DFT results

## bcc Fe, (001) face, 17.0 Å thick
DFT-PBE results
average distance from each atom to its closest neighbor: 2.457 angstrom
slab thickness between the outermost nuclei: 15.69 angstrom
shortest interatomic distance: 2.448 angstrom

## MnZnPCl (R3m), sheet, 1L
PBE+D3(BJ) results
remark: not the ground state
average distance from each atom to its closest neighbor: 2.357 angstrom
distance between the outermost atomic planes: 3.464 angstrom
lattice constant a: 3.956 angstrom

## Ru₂GeSi (P4/mmm), (110) face, 8.3 Å thick
DFT-PBEsol results
average distance from each atom to its closest neighbor: 2.498 angstrom
slab thickness between the outermost nuclei: 6.698 angstrom
shortest interatomic distance: 2.459 angstrom

## gold sulfide (Au₂S₃) (Fdd2), (010) face, 7.2 Å thick
DFT-PBE results
average distance from each atom to its closest neighbor: 2.324 angstrom
slab thickness between the outermost nuclei: 6.722 angstrom
shortest interatomic distance: 2.214 angstrom

## HfO2 (P42/nmc), (100) surface, 5.3 Å film
DFT (r2SCAN) results
remark: doubtful
average distance from each atom to its closest neighbor: 2.058 angstrom

## Ti3O5 (Cmcm), (001) surface, 9.7 Å film
DFT (LDA) results
average distance from each atom to its closest neighbor: 1.873 angstrom
slab thickness between the outermost nuclei: 8.493 angstrom
shortest interatomic distance: 1.755 angstrom

## gamma-TiCu, (100) face, 7.7 Å thick
DFT-PBEsol results
average distance from each atom to its closest neighbor: 2.540 angstrom
slab thickness between the outermost nuclei: 6.046 angstrom
shortest interatomic distance: 2.485 angstrom

## FeNi3ZnAl3 (P4mm), (110) surface, 8.3 Å film
DFT-PBE results
average distance from each atom to its closest neighbor: 2.461 angstrom
slab thickness between the outermost nuclei: 6.496 angstrom
shortest interatomic distance: 2.386 angstrom

## lithium niobium oxide (LiNb₂O₅) (Pmmn), (010) face, 12.1 Å thick
DFT-PBEsol results
average distance from each atom to its closest neighbor: 1.903 angstrom
slab thickness between the outermost nuclei: 10.71 angstrom
shortest interatomic distance: 1.834 angstrom

## indium aluminum antimonide (In₂AlSb₃) (P3m1), (11-20) face, 6.8 Å thick
DFT (r2SCAN) results
average distance from each atom to its closest neighbor: 2.748 angstrom
slab thickness between the outermost nuclei: 5.222 angstrom
shortest interatomic distance: 2.647 angstrom

## TiMo (Cmmm), (010) surface, 21.0 Å film
DFT-PBE results
average distance from each atom to its closest neighbor: 2.678 angstrom
slab thickness between the outermost nuclei: 18.64 angstrom
shortest interatomic distance: 2.676 angstrom

## iron antimonide (FeSb₂) (Pnnm), (001) face, 6.2 Å thick
DFT-PBEsol results
remark: doubtful
average distance from each atom to its closest neighbor: 2.439 angstrom
slab thickness between the outermost nuclei: 4.517 angstrom
shortest interatomic distance: 2.417 angstrom